formula	space group	system	method	remark	result
orthorhombic magnesium ditelluride (MgTe2)	Pnnm	-	HISS+SOC	-	theoretical smallest direct gap 1.782 eV
cubic Ti6InBi	Pm-3	neutral V_Bi center, 32-site supercell, all Δμ = 0 relative to the elemental phases	PET-OMat-S (machine-learned potential)	-	formation energy 2.88 eV
tetragonal NaLiS	P4/nmm	Pb_Na center, doped with 25% lead	DFT-LDA	-	theoretical widest gap near the Fermi level 1.583 eV; theoretical gap between filled and empty levels 0.000 eV
trigonal K3ZrTa2O9	P-3m1	-	r²SCAN	-	density of states within about 0.4 eV of the Fermi level 0.396 states/eV per atom
tetragonal Ca3MgAg2	P4/mmm	neutral V_Mg center, cell size N_atoms = 24	r²SCAN	-	density of states within about 0.4 eV of the Fermi level 0.663 states/eV per atom
trigonal Sn3SiO8	P3m1	-	MS2	-	mean electron effective mass 0.37 electron masses
rhombohedral FrOsF6	R-3	(11-20) surface, 12.1-Å-thick slab	r²SCAN	-	net magnetic moment 0.38 μB per atom
Ca3Mg4Y2	P-3m1	-	PET-OMAD-S (machine-learned potential)	without LO-TO splitting	highest zone-center phonon frequency 215 cm⁻¹
Ti7VCN7	R3m	As substituting for N (site 5 of 7), 4.76% As	GGA-PBEsol	-	density of states within about 0.4 eV of the Fermi level 0.441 states/eV per atom
tetragonal RbKBrI	P4/mmm	neutral V_I center, 32-site supercell, all Δμ = 0 relative to the elemental phases	GGA-PBEsol	-	formation energy 3.62 eV
tetragonal Cu3Al3SiSe8	P-4	-	r²SCAN	-	hole mass (harmonic mean over directions) 0.666 m_e
CsRbY2Se4	P-6m2	-	GGA-PBEsol	-	lowest optical phonon at the zone centre (negative if imaginary) 36.76 cm⁻¹
rhombohedral BaPd2Ge	R-3m	(11-20) surface, 13.1-Å-thick slab	GGA-PBEsol	-	surface energy 0.92 J/m²
tetragonal Sc2NbSi2	P4/mbm	-	SevenNet-l3i5 (machine-learned potential)	-	bulk modulus 125 GPa
triclinic InAl2NAs2	P1	-	GGA-PBEsol	-	volume 19.2 Å³ per atom
monoclinic SrPdIn4	P21/m	Ag_Pd center, 1-in-4 replacement	GGA-PBEsol	doubtful	substitution energy 1.03 eV
tetragonal AgTlI2	I4/mcm	(100) surface, 8.2-Å-thick slab	GGA-PBEsol	-	electron affinity 4.29 eV
CaMgLa2	P4/mmm	(110) surface, 5.7 Å film	HSE	-	theoretical band gap 0.00 eV
tetragonal CoPt2Cu	P4/mmm	-	GGA-PBEsol	-	density of states within about 0.2 eV of the Fermi level 0.733 states/eV per atom; mean Fermi velocity 4.313 10⁵ m/s; spin polarisation near the Fermi level -41.83 %; shear modulus (Hill average) 103.4 GPa; Young's modulus (Hill average) 271.2 GPa; elastic constant C11 426.3 GPa
lead(II) iodide (PbI2)	-	two-dimensional structure	r²SCAN	-	electron affinity 3.76 eV
hexagonal In3AlO6	P-6m2	(11-20) surface, 6.8-Å-thick slab	HSE	-	ionization potential 6.90 eV
tetragonal SrMg2InSn	I4mm	(100) surface, 11.7-Å-thick slab	HSE	-	density of states within about 0.2 eV of the Fermi level 0.241 states/eV per atom
L21 ScPd2Al	-	(110) surface, 8.9-Å-thick slab	GGA-PBEsol	-	work function 4.03 eV
trigonal Zr2Pd4ZnAl	P-3m1	In_Pd center (next to 4 Pd, 3 Zn and 4 Zr), 1-in-16 replacement	r²SCAN	-	density of states within about 0.4 eV of the Fermi level 0.530 states/eV per atom
trigonal ZrMoN2	P31m	(10-10) surface, 6.0-Å-thick slab	GGA-PBEsol	-	surface energy 3.25 J/m²
tetragonal Sc2VAsO8	I-4m2	-	GGA-PBEsol	-	hole mass (harmonic mean over directions) 3.656 m_e; shear modulus (Hill average) 60.49 GPa; Young's modulus (Hill average) 161.0 GPa; elastic constant C11 264.6 GPa; elastic constant C12 69.08 GPa; elastic constant C13 111.0 GPa
SrScCuTe3	P21/m	neutral Sr vacancy, 24-atom cell, from the pure elements	GGA-PBEsol	-	formation energy 3.95 eV
tetragonal RhSn2	I4/mcm	Ag_Rh center, 1-in-8 replacement	r²SCAN	-	lattice constant a 6.477 Å; lattice constant c 5.753 Å; mean distance from the doped site to its 10 nearest neighbours 2.898 Å; change in volume per atom 2.096 %
Zr6B2CS3	C2/m	(100) surface, 7.5 Å film	GGA-PBEsol	doubtful	density of states within about 0.2 eV of the Fermi level 0.315 states/eV per atom
monoclinic Ba4Si3Ge9	Cm	-	PET-MAD-S 1.6 (machine-learned potential)	-	bulk modulus 25 GPa
YCu2Si2	I4/mmm	-	r²SCAN	-	formation energy -0.64 eV per atom
hexagonal Y3Au5	P-62m	(10-10) surface, 6.3-Å-thick slab	r2SCAN+SOC	-	work function 3.61 eV